First-principles data

| crystal | space group | system | functional | work function [eV] |
|---|---|---|---|---|
| L12 AgAu3 | Pm-3m | (110) surface | r²SCAN | 4.83 |
| Co2Si | Pnma | (100) surface | r²SCAN | 4.43 |
| C54 TiGe2 | Fddd | (131) surface | r2SCAN+rVV10 | 4.37 |
| orthorhombic Fe<sub>3</sub>Al<sub>2</sub>Si<sub>4</sub>(130) slab | Cmcm, no. 63 | non-spin-polarized | r²SCAN | 4.68 |
| C15 HfFe<sub>2</sub>(311) slab | - | - | r²SCAN | 3.99 |
| Ta4MoFe | Cmmm | (131) surface | r²SCAN | 4.70 |
| Sc2BiTe | Pbcm | (230) surface | r²SCAN | 3.78 |
| tetragonal PrPdSb<sub>2</sub>(201) slab | P4/nmm, no. 129 | - | r²SCAN | 4.37 |
| Ti<sub>3</sub>GaC<sub>2</sub> MAX phase(10-10) slab | - | - | r²SCAN | 3.86 |
| Pd4Au | I4/m | (100) surface | r²SCAN | 4.91 |
| tetragonal Co<sub>5</sub>Pt<sub>4</sub>(301) slab | I4/mmm, no. 139 | - | r²SCAN | 5.09 |
| orthorhombic Y<sub>6</sub>RhAg<sub>5</sub>(111) slab | Cmmm, no. 65 | - | r²SCAN | 3.07 |